Computed values

2H-MoSe2 (P63/mmc), Ru on Mo's site / DD-RSH-CAM / ZPL of the conduction-band-to-defect transition (initial charge state +1): 0.92 eV / Franck–Condon shift for electron capture at charge +1: 0.18 eV / average phonon energy for electron capture in charge state +1: 20 meV / Huang–Rhys factor (lower bound) for electron capture in the +1 charge state: 9.0 / classical energy barrier to non-radiative electron capture by the defect in charge state +1: 0.76 eV / PL band maximum ħω_max for radiative capture of a CBM electron in charge state +1: 0.74 eV
Pb2ZrTiO6 (R3m), Sb on Pb's site, on the 3a site with 9 O neighbours at a mean 2.77 Å / r2SCAN with HSE06 band edges (remark: this method missed its lab check on levels) / ZPL of the conduction-band-to-defect transition (initial charge state +3): 2.89 eV / Franck–Condon shift for electron capture at charge +3: 1.90 eV / average phonon energy for electron capture in charge state +3: 46 meV / classical energy barrier to non-radiative electron capture by the defect in charge state +3: 0.13 eV / luminescence band width at room temperature for capture of an electron by the defect with charge +3: 0.82 eV
β-MoSi2 (P6222), Al_i center / hybrid DFT (HSE06) (remark: an unsure finite-size correction; a charge may not be stable; a lower state may be missing; the guest may have taken a host atom's site; this method missed its lab check on levels) / ZPL of the conduction-band-to-defect transition (initial charge state +2): 0.28 eV / Franck–Condon shift for electron capture at charge +2: 0.07 eV / PL band maximum ħω_max for radiative capture of a CBM electron in charge state +2: 0.21 eV / luminescence band width at room temperature for capture of an electron by the defect with charge +2: 0.15 eV
B-Nb2O5, Ge_Nb center / DD-RSH-CAM (remark: this method missed its lab check on levels) / ZPL of the conduction-band-to-defect transition (initial charge state 0): 2.92 eV / Franck–Condon shift for electron capture at charge 0: 1.80 eV / average phonon energy for electron capture in charge state 0: 49 meV / Huang–Rhys factor (lower bound) for electron capture in the 0 charge state: 36.6 / classical energy barrier to non-radiative electron capture by the defect in charge state 0: 0.17 eV / PL band maximum ħω_max for radiative capture of a CBM electron in charge state 0: 1.12 eV
cubic C (Fd-3m), Li_i center / r2SCAN with HSE06 band edges (remark: the carriers may be the host's own; a lower state may be missing) / no-phonon line energy for hole trapping by the defect in charge state 0: 4.59 eV / structural relaxation energy after a defect of charge 0 captures a hole: 1.24 eV / average vibrational quantum for hole capture by a center of charge 0: 78 meV / Huang–Rhys factor S (lower bound, hole capture, q = 0): 15.9 / classical barrier ΔE_b for non-radiative hole capture in the 0 charge state: 2.27 eV / PL FWHM (300 K, hole capture, initial charge 0): 0.77 eV
sinoite (N2OSi2), Ti_Si center / r2SCAN with HSE06 band edges (remark: this method missed its lab check on levels) / no-phonon line energy for hole trapping by the defect in charge state -1: 4.66 eV / structural relaxation energy after a defect of charge -1 captures a hole: 0.94 eV / average vibrational quantum for hole capture by a center of charge -1: 102 meV / Huang–Rhys factor S (lower bound, hole capture, q = -1): 9.2 / classical barrier ΔE_b for non-radiative hole capture in the -1 charge state: 3.71 eV / PL FWHM (300 K, hole capture, initial charge -1): 0.74 eV
baddeleyite (O2Zr), Pd_i center / DD-RSH-CAM (remark: a lower state may be missing; this method missed its lab check on levels) / no-phonon line energy for hole trapping by the defect in charge state +1: 3.60 eV / structural relaxation energy after a defect of charge +1 captures a hole: 1.42 eV / average vibrational quantum for hole capture by a center of charge +1: 64 meV / Huang–Rhys factor S (lower bound, hole capture, q = +1): 22.2 / classical barrier ΔE_b for non-radiative hole capture in the +1 charge state: 0.84 eV / emission peak energy for radiative hole capture in charge state +1: 2.19 eV
alpha-BeO, In_Be center / DD-RSH-CAM (remark: a charge may not be stable; this method missed its lab check on levels) / no-phonon line energy for hole trapping by the defect in charge state 0: 7.96 eV / structural relaxation energy after a defect of charge 0 captures a hole: 1.36 eV / average vibrational quantum for hole capture by a center of charge 0: 100 meV / Huang–Rhys factor S (lower bound, hole capture, q = 0): 13.5 / classical barrier ΔE_b for non-radiative hole capture in the 0 charge state: 8.03 eV / emission peak energy for radiative hole capture in charge state 0: 6.60 eV